{"compound": "cobalt containing dissolved oxygen at 750 kelvin", "method": "DFT-r2SCAN", "solute segregation energy at the strongest trapping site [eV]": -1.399, "excess volume per solute atom [Å³]": 9.694}
{"compound": "platinum containing dissolved tellurium at 450 kelvin", "method": "DFT-r2SCAN", "solute segregation energy at the strongest trapping site [eV]": -1.245, "excess volume per solute atom [Å³]": 6.070}
{"compound": "platinum containing dissolved zirconium at 850 kelvin", "method": "DFT-r2SCAN", "solute segregation energy at the strongest trapping site [eV]": -0.367, "excess volume per solute atom [Å³]": 4.293}
{"compound": "cobalt containing dissolved hydrogen at 550 kelvin", "method": "DFT-r2SCAN", "solute segregation energy at the strongest trapping site [eV]": -0.330, "excess volume per solute atom [Å³]": 2.351}
{"compound": "platinum containing dissolved selenium at 750 kelvin", "method": "DFT-r2SCAN", "solute segregation energy at the strongest trapping site [eV]": -1.303, "excess volume per solute atom [Å³]": 3.979}
{"compound": "molybdenum containing dissolved chlorine at 500 kelvin", "method": "DFT-r2SCAN", "solute segregation energy at the strongest trapping site [eV]": -3.056, "excess volume per solute atom [Å³]": 0.450}
{"compound": "platinum containing dissolved sodium at 550 kelvin", "method": "DFT-r2SCAN", "solute segregation energy at the strongest trapping site [eV]": -0.825, "excess volume per solute atom [Å³]": 0.022}